1. Zr₅Al₃N (space group No. 193): r2SCAN Zr RMS displacement per axis at 0 K 0.038 Å, Al RMS displacement per axis at 0 K 0.055 Å, N RMS displacement per axis at 0 K 0.055 Å